Simulation summary

At the EAM (force field) level, Co₃Ag₂Al in C2/m, monoclinic shows a bulk modulus of 141 GPa.
At the r2SCAN-L level, Pt on the Au site (5-fold site) in YAu₂Al₄Si in P4/nmm, tetragonal (1 in 8) (remark: doubtful: it includes the strain energy of another functional's geometry) shows a substitution energy of -1.60 eV.
At the vdW-DF2 level, the (001) surface of Rb2Te5 in C2/m (10.2 Å film) shows an electron affinity of 3.00 eV.
At the r2SCAN level, Co on the Pt site (next to 3 In and 9 Pt) in Pt₅In in P6̄2m, hexagonal (3.33% Co) shows a density of states within about 0.4 eV of the Fermi level of 0.859 states/eV per atom, a spin polarisation near the Fermi level of -10.13 %, a net spin moment of the cell of 3.58 μB and a largest spin moment on one atom of 2.267 μB.